InGaZnO4 (amorphous), O atom (bonded to 1 In, 1 Ga and 2 Zn; 2.86 Å from the defect) at an O vacancy holding two H (charge 0; as two H on metals; the missing O was bonded to 3 In and 1 Zn; nearest metals In at 2.1 Å, In at 2.3 Å, Zn at 2.3 Å, In at 2.4 Å and Zn at 2.9 Å) / r²SCAN (remark: such values missed their lab check; a learned potential made the glass; includes a lasting rearrangement of the glass) / ¹⁷O NMR quadrupolar coupling parameter C_Q 3.85 MHz / quadrupole asymmetry parameter η 0.16